Simulation summary

* the reaction CH2C(CH)CH2* → CH2C(C)CH2* + H* on Si-terminated tetragonal MoSi2(112): optB88-vdW//rev-vdW-DF2 (remark: the same calculation in rev-vdW-DF2 missed its lab check) reaction barrier measured from the adsorbed reactant 1.24 eV
* amorphous mixed oxide of indium, gallium and zinc in the atomic proportions 1:3:2, O atom (bonded to 1 In, 1 Ga and 1 Zn; 2.98 Å from the defect) at an O vacancy holding one H (charge +1; as H on metal; the missing O was bonded to 3 Ga; nearest metals Ga at 1.7 Å, Ga at 1.9 Å, Ga at 2.0 Å, Zn at 3.5 Å and Zn at 3.5 Å): r2SCAN meta-GGA (remark: not checked against measurements; a learned potential made the glass; without the cell's charged background, about 0.2 eV higher per unit of positive charge; with the core hole its sign may differ) ΔEB(O 1s, initial state) with respect to the pristine-film O average -0.07 eV, defect-induced initial-state shift in the O 1s binding energy of the same atom 0.09 eV
* bare Ru(0001), reaction C3H8ClSi* + H2 → SiMe3Cl + H* at a full inhibitor layer of chlorotrimethylsilane (bound by SiMe3Cl → SiC3H8Cl* + ½ H2; 1.9 per nm²), 1.57 nm² cell: RPBE//r²SCAN+rVV10 (remark: r2SCAN+rVV10 missed its lab check on layers' densities and losses; some of the layer's molecules broke further as it was packed; the reference surface relaxed to a lower form; the surface rearranged as it relaxed) ΔE_rxn (separated reactants → separated products) -1.67 eV, reaction energy between isolated reactants and isolated products, surface annealed -1.99 eV
* clean Si(001)-(2×1) surface, εxx = εyy = +3.0%, reaction SiH2Cl2(g) → SiH2Cl* + Cl* (dissociative adsorption; the two halves go to facing atoms of two dimer rows) at whichever two nearby dimer atoms give the lowest path (bare Si and bare Si), 2.51 nm² surface cell: RPBE//r²SCAN+rVV10 (remark: not checked against measurements; a bare dimer is flat rather than buckled in some state; on this stretched face a flat dimer may be lower) reaction energy from separated reactants to product -1.38 eV, reaction energy at the most stable site found, from separated reactants to product -1.59 eV